DFT results

[DFT (PBE)] GeSi2 (P3m1, No. 156), As atom occupying a Si lattice site (As_Si) (next to 4 Si), 1 of 36 replaced (remark: doubtful: it includes the strain energy of another functional's geometry): energy of substitution = 0.53 eV
[DFT (LDA)] GeSi9 (R3m, No. 160), Al atom occupying a Si lattice site (Al_Si) (site 9 of 9), 1 of 36 replaced: energy of substitution = 0.93 eV
[DFT (PBEsol)] AuMn (Pm-3m, No. 221), Cr atom occupying a Mn lattice site (Cr_Mn), 1 of 16 replaced (remark: not the ground state): energy of substitution = 1.42 eV
[WC] Au7Fe (I4/mmm, No. 139), Cu atom occupying a Fe lattice site (Cu_Fe), 1 of 4 replaced (remark: doubtful: it includes the strain energy of another functional's geometry): energy of substitution = -0.86 eV
[MACE-MPA-0 (machine-learned potential)] GeSi2C2Sn (I-4m2), Sb substituting for Sn, 1 in 5 (remark: doubtful: it relaxed to a cell whose proportions differ from the given one's by over 8%): energy of substitution = 1.01 eV
[r²SCAN+rVV10] rock-salt ZrN (Fm-3m), C substituting for N, 1 in 16 (remark: doubtful): energy of substitution = 1.51 eV
[LAK] theta-aluminum oxide (C2/m, No. 12), Cl atom occupying an O lattice site (Cl_O) (site 2 of 3), 1 of 18 replaced (remark: doubtful: it includes the strain energy of another functional's geometry): energy of substitution = 8.77 eV
[PET-OMat-S (machine-learned potential)] sodium chromium disulfide (NaCrS2) (R-3m, No. 166), P atom occupying a S lattice site (P_S), biaxial ε∥ = -3% on (0001), doping level 1/14: energy of substitution = 1.76 eV
[DFT (LDA)] HfZr3Si4S4 (I4mm), N substituting for S (next to 5 Zr), 1 in 8 (remark: doubtful: it includes the strain energy of another functional's geometry): energy of substitution = 1.59 eV
[DFT (r2SCAN)] GST124 (GeSb2Te4) (R3m, No. 160), P atom occupying a Te lattice site (P_Te) (next to 3 Sb), 1 of 16 replaced: energy of substitution = 0.72 eV
[DFT (PBEsol)] Al2B3N5 (Cm), Zn substituting for Al (site 1 of 2), 1 in 6 (remark: doubtful): energy of substitution = 3.64 eV
[r²SCAN+D3(BJ)] ZrHfSr2O6 (I4/m, No. 87), F atom occupying an O lattice site (F_O) (2-fold site), 1 of 18 replaced: energy of substitution = 1.62 eV
[DFT (PBEsol)] Cu4YLi (F-43m, No. 216), Fe atom occupying a Cu lattice site (Fe_Cu), 1 of 16 replaced: energy of substitution = 0.79 eV
[BLYP] SiGe (I-4m2), Al substituting for Si (next to 2 Ge and 2 Si), 1 in 15 (remark: doubtful: it includes the strain energy of another functional's geometry): energy of substitution = 0.02 eV
[PBE+D3] ZnTe (F-43m), Ag substituting for Zn, 1 in 16 (remark: doubtful: it includes the strain energy of another functional's geometry): energy of substitution = 1.24 eV
[PET-OMAD-S+D3(BJ) (machine-learned potential)] GaBAs2 (R3m, No. 160), Cd atom occupying a Ga lattice site (Cd_Ga), 1 of 7 replaced: energy of substitution = 1.35 eV
[DFT (r2SCAN)] InGa3Sb4 (P-43m), Sn substituting for Ga, 1 in 12 (remark: doubtful): energy of substitution = 0.99 eV
[r²SCAN+rVV10] NbWS4 (P-6m2), Ta substituting for Nb, 1 in 4 (remark: doubtful: it includes the strain energy of another functional's geometry): energy of substitution = -0.13 eV
[DFT (r2SCAN)] BiMg (P-6m2, No. 187), In atom occupying a Bi lattice site (In_Bi), biaxial ε∥ = +1% on (0001), doping level 1/18 (remark: doubtful: it includes the strain energy of another functional's geometry): energy of substitution = -0.36 eV
[PET-OMat-S+D3(BJ) (machine-learned potential)] cubic perovskite barium stannate, La atom occupying a Ba lattice site (La_Ba), 1 of 8 replaced: energy of substitution = -1.43 eV
[DFT (PBEsol)] Y4As2S3 (P-6m2), Sr substituting for Y (10-fold site), 1 in 12: energy of substitution = 1.04 eV
[rev-vdW-DF2] TaWS4 (P-6m2), Bi substituting for Ta, 1 in 4: energy of substitution = 5.29 eV
[DFT (PBEsol)] Sn5Ge (P1, No. 1), Sb atom occupying a Sn lattice site (Sb_Sn) (site 8 of 10), 1 of 20 replaced (remark: doubtful): energy of substitution = 0.26 eV
[r²SCAN+rVV10] Li2MgBi (P4/mmm), Pb substituting for Bi, 1 in 8: energy of substitution = 0.74 eV
[optB88-vdW] antimony selenoiodide (SbSeI) (Pnma, No. 62), Bi atom occupying a Se lattice site (Bi_Se), 1 of 8 replaced (remark: doubtful: it includes the strain energy of another functional's geometry): energy of substitution = 1.37 eV
[MACE-MPA-0 (machine-learned potential)] TaCu2LaBa2O8 (P4/mmm, No. 123), In atom occupying a Cu lattice site (In_Cu), 1 of 4 replaced: energy of substitution = -1.34 eV
[DFT (r2SCAN)] MnMg6LiO8 (P4/mmm, No. 123), Cl atom occupying an O lattice site (Cl_O) (next to 6 Mg), 1 of 16 replaced (remark: doubtful: it includes the strain energy of another functional's geometry): energy of substitution = 4.63 eV
[PBE+D3(BJ)] SnSSe (P3m1), Bi substituting for Se, under -1.2% of biaxial strain in the (0001) plane, 1 in 9 (remark: doubtful): energy of substitution = 1.55 eV
[DFT (PBE)] niobium monocarbide (NbC) (F-43m, No. 216), Ga atom occupying a Nb lattice site (Ga_Nb), 1 of 16 replaced: energy of substitution = 2.04 eV
[MACE-MPA-0 (machine-learned potential)] zinc-blende gallium bismuthide, Ge atom occupying a Ga lattice site (Ge_Ga), 1 of 16 replaced: energy of substitution = 0.48 eV
[DFT (PBE)] SnZrSe4, Ga atom occupying a Sn lattice site (Ga_Sn) in a sheet, 1 of 6 replaced (remark: doubtful: it includes the strain energy of another functional's geometry): energy of substitution = 0.03 eV
[DFT (PBEsol)] MoWN2 (P6_3/mmc, No. 194), C atom occupying a N lattice site (C_N), 1 of 16 replaced (remark: doubtful: it includes the strain energy of another functional's geometry): energy of substitution = 0.66 eV